{"formula": "LaPrMg₄", "sg": "P4/nmm, #129", "xc": "r2SCAN meta-GGA", "E_f [eV atom⁻¹]": -0.13}
{"formula": "LaPtH", "sg": "Cmcm, #63", "xc": "r²SCAN+rVV10", "total magnetic moment per atom [μB per atom]": 0.00}
{"formula": "CsAu₂Zn₂", "sg": "I4/mmm, #139", "xc": "r²SCAN+rVV10", "E_f [eV atom⁻¹]": -0.14}
{"formula": "threefold-coordinated F adjacent to Al in polar HfO₂ at Δμ(O) = −2.8 eV", "xc": "HSE06 hybrid DFT", "remark": "Fermi level 2 eV below the conduction edge", "formation energy of the defect [eV]": 0.419}
{"formula": "TiC on 1.8 nm HfO2 and 0.7 nm SiO2, cap plane with 1 Si, oxygen plane with 2 N, contact plane with 4 Hf", "xc": "PBEsol interface lineup with HSE06 oxide band edges", "Φ_m,eff [eV]": 3.82}
{"formula": "half-Heusler TiPtSn", "case": "(331)-oriented surface", "xc": "r²SCAN+rVV10", "remark": "may be polar", "E_surf [J/m^2]": 2.13}
{"formula": "Y₂Ru", "sg": "I4/mcm, #140", "case": "(211)-oriented surface", "xc": "DFT (PBE)", "E_surf [J/m^2]": 0.91}
{"formula": "Li₂MoO₄", "sg": "I4̄2d, #122", "xc": "r2SCAN meta-GGA", "density ρ [g/cm³]": 3.31, "E_coh [eV atom⁻¹]": 5.18, "experimental value": "Li2MoO4 (R-3): density = 3.03 g/cm³ (single crystal)"}
{"formula": "pyrite-type CoPS", "xc": "TASK", "computed TASK lowest direct band gap minus fundamental band gap [eV]": 0.33}
{"formula": "CuAlS2 with 3% CuGaS2, doped with 10^19.5 cm⁻³ Be, grown at 950 °C with anion share 1 and copper share 1", "xc": "VASP (PBEsol with hybrid band edges)", "log10 of the free hole concentration p in cm⁻³": 14.71, "log10 of the compensating charge density in e/cm³": 19.37, "μ − μ_sat [eV]": -0.220}
{"formula": "RhSi₂", "sg": "Fm3̄m, #225", "case": "(331)-oriented surface", "xc": "DFT (PBE)", "E_surf [J/m^2]": 1.21}
{"formula": "K₂PbO₂", "sg": "P1̄, #2", "xc": "r2SCAN meta-GGA", "E_f [eV atom⁻¹]": -1.41}
{"formula": "K5Na(IO3)6", "sg": "P3", "xc": "r2SCAN meta-GGA", "density ρ [g/cm³]": 4.00, "decomposition energy (negative if stable) [meV/atom]": 12, "E_coh [eV atom⁻¹]": 3.12}
{"formula": "wolframite-type InVO₄", "case": "(010)-oriented surface", "xc": "band alignment in G0W0 (on r²SCAN's bands)", "G₀W₀ ionisation potential (IP) [eV]": 7.72, "electron affinity χ of the lowest-energy surface from G_0W_0 [eV]": 4.77}
{"formula": "La₃Ac", "sg": "Pm3̄m, #221", "case": "(210)-oriented surface", "xc": "DFT (PBE)", "E_surf [J/m^2]": 0.80}
{"formula": "silicon containing 10^16.1 In atoms/cm³ and 10^20 Sn atoms/cm³ as grown in a 10^0 bar hydrogen ambient at 550 °C", "xc": "VASP (PBEsol with hybrid band edges)", "log10 of the free hole concentration p in cm⁻³": 16.07, "acceptor energy level [eV]": 0.0977, "μ − μ_sat [eV]": 0.445}
{"formula": "Ba₄Sr₂Al₉", "sg": "R3̄m, #166", "xc": "r2SCAN meta-GGA", "total magnetic moment per atom [μB per atom]": 0.00}
{"formula": "SrPr₃Ni₄", "sg": "P2₁/m, #11", "xc": "r2SCAN meta-GGA", "volume [Å³/atom]": 23.3}
{"formula": "BaNiAs", "sg": "Cmce, #64", "case": "(201)-oriented surface, no spin", "xc": "r2SCAN meta-GGA", "E_surf [J/m^2]": 0.80}
{"formula": "ordered ScOI₀.₅Cl₀.₅", "sg": "Pmmn, #59", "xc": "HSE06+D3", "volume [Å³/atom]": 19.9}
{"formula": "SrSm₄S₅F₅", "sg": "I4/mmm, #139", "xc": "r2SCAN meta-GGA", "remark": "4f moments left out", "total magnetic moment per atom [μB per atom]": 0.00}
{"formula": "AlSbO₄", "sg": "I4₁md, #109", "xc": "HSE06 hybrid DFT", "computed smallest valence-to-conduction band separation at the same k-point [eV]": 3.52}
{"formula": "YBr₃", "sg": "R3̄, #148", "xc": "HSE06 hybrid DFT", "computed band gap E_g [eV]": 5.08}
{"formula": "Ac₂BiAs", "sg": "P4/mmm, #123", "xc": "r2SCAN meta-GGA", "density ρ [g/cm³]": 8.19, "E_coh [eV atom⁻¹]": 4.52}